Simulation summary

According to r2SCAN, As3Ca3Y (No. 198) has an electron density of states mass of 8.1 m_e, an effective density of conduction states at 300 K of 5.7e+20 per cm³, a distance to the next conduction band of 0.00 eV, a hole mass of 0.38 m_e, a hole density of states mass of 0.72 m_e and an effective density of valence states at 300 K of 1.5e+19 per cm³.

At the r2SCAN level, F6IrYb (No. 225) shows a magnetisation of 0.082 T.

At the r²SCAN+rVV10 level, InS2Y4 (No. 63) shows a mean Bader basin volume (Y) of 18.4 Å³, a mean Bader basin volume (In) of 43.7 Å³ and a mean Bader basin volume (S) of 27.3 Å³.

According to r²SCAN+U, CoO6ScSr2 (No. 12) has a volume of 11.9 Å³ per atom.